First-principles data

When rhombohedral Al$_{2}$B$_{2}$N$_{3}$Sb (#160) is calculated with PBE+D3 (remark: doubtful: it includes the strain energy of another functional's geometry), the ΔH$_{f}$ is -0.49 eV atom⁻¹.

When monoclinic HfTiMo$_{2}$Si$_{8}$ (#6) (-1.6% biaxial strain parallel to (100)) is calculated with PBEsol, the computed energy band gap is 0.00 eV.

When rhombohedral arsenic(III) iodide (#148) (-1.6% [1-100] uniaxial strain) is calculated with r2SCAN+D3(BJ), the mass per unit volume is 4.962 g/cm^3 and the average transverse strain is 0.219 %. Measurements on unstrained AsI3 (hexagonal, R-3) find a density of 4.73 g/cm³ (298 K).

When orthorhombic TiVGa$_{5}$ (#26) (+1% biaxial strain parallel to (010)) is calculated with PBE, the electronic density of states near the Fermi level (within about 0.4 eV) is 0.523 states/eV per atom, the energy difference ΔE with respect to the unstrained lattice is 2.205 meV per atom and the ⟨σ$_{∥}$⟩ (tension positive) is 2.248 GPa.

We ran PBEsol on orthorhombic tantalum(V) oxide (#65) and found that its mass per unit volume is 7.613 g/cm^3, its average nearest-neighbor distance ⟨d$_{NN}$⟩ is 1.933 Å, its unit cell dimension a is 3.839 Å, its lattice constant b is 13.01 Å, its cell length c is 3.860 Å and its closest interatomic contact involving tantalum is 1.900 Å. In the lab, Ta2O5 (phase not stated) shows a density of 7.93 g/cm³ (298 K).

When hexagonal titania (#180) (+2% biaxial strain parallel to (10-10)) is calculated with PBE (remark: doubtful), the harmonic mean of the directional hole effective masses is 1.722 m_0. Measurements on unstrained TiO2 (anatase, I41/amd) find a hole mass of 0.8 m_e.

When orthorhombic Cs$_{2}$Ge$_{2}$Br$_{3}$I$_{3}$ (#47) is calculated with PBE, the mass per unit volume is 4.321 g/cm^3, the average nearest-neighbor distance ⟨d$_{NN}$⟩ is 3.111 Å, the unit cell dimension a is 5.614 Å, the lattice constant b is 5.869 Å, the cell length c is 12.03 Å and the average Ge-site bond length (6 nearest neighbors) is 2.916 Å.

When Cr2PAs (P-6m2) (at 3 GPa) is calculated with PBE, the magnetic moment per atom is 1.04 μ_B/atom.